Computed values

Task: estimate the r²SCAN+rVV10 result for the band of the O-H stretch of hydrogen-bonded OH bonded to Si (one mode per cell) at the reacting site after the step O-HfCl3* + MeOH → O-HfCl2(OMe)* + HCl (earlier: HfCl4 binds at O-H and loses Cl as HCl) on OH-terminated α-cristobalite SiO2(101) with 4.9 single Si-OH groups per nm² (1.6 nm² cell) (remark: such values missed their lab check in r2SCAN+rVV10; the product may have lower forms).
Answer: harmonic wavenumber 3420 1/cm and harmonic frequency with H replaced by D 2494 1/cm